DFT results

Formula & Symmetry & Theory & Calculated band gap [eV] \\
\hline
Na$_2$CuAlP$_2$ & P-4m2 & HSE06 hybrid DFT & 1.5 \\